Simulation summary

N12-SX gives the (112̄0) facet of CdCl₆KSb in P312, no. 149 (6.8 Å slab) a conduction band minimum below the vacuum level of 3.00 eV. DFT-PBEsol predicts that the (112̄0) facet of AlCuSe₂ in R3m, no. 160 (11.9 Å slab) has a conduction band minimum below the vacuum level of 4.37 eV. DFT-HSE06 gives the (100) facet of Pb₄SSe₄Sn in I4/m, no. 87 (14.3 Å slab) a conduction band minimum below the vacuum level of 3.77 eV. DFT-PBEsol gives the (110) facet of Hg₂SeTe in Pmn2₁, no. 31 (12.0 Å slab) a conduction band minimum below the vacuum level of 4.54 eV. DFT-PBEsol gives the (112̄0) facet of Ga₄HgP₄Se in R3m, no. 160 (5.8 Å slab) a conduction band minimum below the vacuum level of 4.91 eV. DFT-r2SCAN predicts that the (110) surface of Fr2NaAsBr6 in Fm-3m (7.8 Å film) has a conduction band minimum below the vacuum level of 3.13 eV. DFT (LDA) gives the (100) facet of orthorhombic CaO₃Sn (8.5 Å slab) a conduction band minimum below the vacuum level of 5.13 eV. DFT-PBEsol gives the (112̄0) facet of KNbO₃ in R3̄, no. 148 (10.9 Å slab) a conduction band minimum below the vacuum level of 2.57 eV. DFT-HSE06 gives the (010) facet of CNSTl in Pbcm, no. 57 (13.3 Å slab) a conduction band minimum below the vacuum level of 3.31 eV. PBEsol+SOC gives the (110) surface of Tl2ReCl2Br4 in C2/m (5.7 Å film) (remark: not the ground state) a conduction band minimum below the vacuum level of 4.99 eV. HISS gives the (112̄0) facet of CuGePS in R3m, no. 160 (9.3 Å slab) a conduction band minimum below the vacuum level of 4.70 eV. DFT (LDA) gives the (100) surface of PbB2Se4 in I422 (11.1 Å film) a conduction band minimum below the vacuum level of 4.25 eV.